{"compound": "rhombohedral palladium dioxide (PdO2)", "space_group": "R-3m", "system": "at 300 K", "method": "r2SCAN+rVV10", "lattice thermal conductivity κL in the a direction [W m-1 K-1]": 300, "lattice contribution to the b-axis thermal conductivity [W m-1 K-1]": 300, "lattice thermal conductivity along the c axis [W m-1 K-1]": 6.5}
{"compound": "YAuO3", "space_group": "P21/m", "system": "at 300 K", "method": "r2SCAN", "lattice component of thermal conductivity (κl) [W m-1 K-1]": 15, "kL (no isotope scattering) [W m-1 K-1]": 15, "lattice thermal conductivity of a polycrystal with 100 nm grains [W m-1 K-1]": 9.0, "phononic thermal diffusivity [mm²/s]": 5.9, "isochoric heat capacity Cv [MJ/(m³ K)]": 2.53, "heat-capacity-weighted anharmonic phonon linewidth as a percentage of frequency": 1.2}
{"compound": "tetragonal Ba2CoSi2O7", "system": "at 300 K", "method": "r2SCAN+U", "lattice thermal conductivity κL in the a direction [W m-1 K-1]": 3.0, "lattice contribution to the b-axis thermal conductivity [W m-1 K-1]": 3.0, "lattice thermal conductivity along the c axis [W m-1 K-1]": 2.6}
{"compound": "tetragonal GaOF", "space_group": "P4_12_12", "system": "at 600 K", "method": "r2SCAN", "lattice thermal conductivity κL in the a direction [W m-1 K-1]": 2.9, "lattice contribution to the b-axis thermal conductivity [W m-1 K-1]": 2.9, "lattice thermal conductivity along the c axis [W m-1 K-1]": 8.5}
{"compound": "rhombohedral Sr3CoScO6", "space_group": "R-3c", "system": "at 600 K", "method": "r2SCAN+U", "lattice thermal conductivity κL in the a direction [W m-1 K-1]": 3.3, "lattice contribution to the b-axis thermal conductivity [W m-1 K-1]": 3.3, "lattice thermal conductivity along the c axis [W m-1 K-1]": 7.2}
{"compound": "CuAu-ordered GaAlAs2", "space_group": "P-4m2", "system": "at 600 K", "method": "r2SCAN", "lattice thermal conductivity κL in the a direction [W m-1 K-1]": 20, "lattice contribution to the b-axis thermal conductivity [W m-1 K-1]": 20, "lattice thermal conductivity along the c axis [W m-1 K-1]": 17}
{"compound": "tetragonal Ba2AgPtO6", "space_group": "I4/m", "system": "at 300 K", "method": "r2SCAN", "lattice thermal conductivity κL in the a direction [W m-1 K-1]": 1.9, "lattice contribution to the b-axis thermal conductivity [W m-1 K-1]": 1.9, "lattice thermal conductivity along the c axis [W m-1 K-1]": 1.4}
{"compound": "rhombohedral hafnium selenite (Hf(SeO3)2)", "space_group": "R3", "system": "at 300 K", "method": "r2SCAN+rVV10", "lattice thermal conductivity κL in the a direction [W m-1 K-1]": 2.5, "lattice contribution to the b-axis thermal conductivity [W m-1 K-1]": 2.5}
{"compound": "monoclinic DySCl", "space_group": "P2_1/c", "system": "at 600 K", "method": "r2SCAN", "lattice thermal conductivity κL in the a direction [W m-1 K-1]": 1.0, "lattice contribution to the b-axis thermal conductivity [W m-1 K-1]": 1.4, "lattice thermal conductivity along the c axis [W m-1 K-1]": 1.6}
{"compound": "tetragonal ZnMnAl4Se8", "space_group": "P-4", "system": "at 600 K", "method": "r2SCAN+rVV10", "lattice thermal conductivity κL in the a direction [W m-1 K-1]": 3.1, "lattice contribution to the b-axis thermal conductivity [W m-1 K-1]": 3.1, "lattice thermal conductivity along the c axis [W m-1 K-1]": 3.4}
{"compound": "α-Sr2Cu(BO3)2", "system": "at 300 K", "method": "r2SCAN", "lattice component of thermal conductivity (κl) [W m-1 K-1]": 3.5, "kL (no isotope scattering) [W m-1 K-1]": 3.6, "lattice thermal conductivity of a polycrystal with 100 nm grains [W m-1 K-1]": 2.6, "phononic thermal diffusivity [mm²/s]": 1.5, "isochoric heat capacity Cv [MJ/(m³ K)]": 2.30, "heat-capacity-weighted anharmonic phonon linewidth as a percentage of frequency": 2.3}
{"compound": "trigonal La6MnSn2S14", "space_group": "P3", "system": "at 600 K", "method": "r2SCAN", "lattice component of thermal conductivity (κl) [W m-1 K-1]": 0.79, "kL (no isotope scattering) [W m-1 K-1]": 0.79, "lattice thermal conductivity of a polycrystal with 100 nm grains [W m-1 K-1]": 0.68, "phononic thermal diffusivity [mm²/s]": 0.47, "isochoric heat capacity Cv [MJ/(m³ K)]": 1.66, "heat-capacity-weighted anharmonic phonon linewidth as a percentage of frequency": 6.8}
{"compound": "orthorhombic YAsS3", "space_group": "Ama2", "system": "at 600 K", "method": "r2SCAN+rVV10", "lattice thermal conductivity κL in the a direction [W m-1 K-1]": 0.86, "lattice contribution to the b-axis thermal conductivity [W m-1 K-1]": 0.79, "lattice thermal conductivity along the c axis [W m-1 K-1]": 0.57}
{"compound": "tetragonal SrB2C2", "space_group": "I4/mcm", "system": "at 300 K", "method": "r2SCAN", "lattice component of thermal conductivity (κl) [W m-1 K-1]": 35, "kL (no isotope scattering) [W m-1 K-1]": 38, "lattice thermal conductivity of a polycrystal with 100 nm grains [W m-1 K-1]": 21, "phononic thermal diffusivity [mm²/s]": 18, "isochoric heat capacity Cv [MJ/(m³ K)]": 1.96, "heat-capacity-weighted anharmonic phonon linewidth as a percentage of frequency": 0.78}
{"compound": "monoclinic Na2FeF5", "space_group": "C2/c", "system": "at 300 K", "method": "r2SCAN+U", "lattice component of thermal conductivity (κl) [W m-1 K-1]": 1.5, "kL (no isotope scattering) [W m-1 K-1]": 1.5, "lattice thermal conductivity of a polycrystal with 100 nm grains [W m-1 K-1]": 1.4, "phononic thermal diffusivity [mm²/s]": 0.56, "isochoric heat capacity Cv [MJ/(m³ K)]": 2.69, "heat-capacity-weighted anharmonic phonon linewidth as a percentage of frequency": 7.7}
{"compound": "rhombohedral KPrO2", "space_group": "R-3m", "system": "at 300 K", "method": "r2SCAN", "lattice thermal conductivity κL in the a direction [W m-1 K-1]": 7.4, "lattice contribution to the b-axis thermal conductivity [W m-1 K-1]": 7.4, "lattice thermal conductivity along the c axis [W m-1 K-1]": 2.9}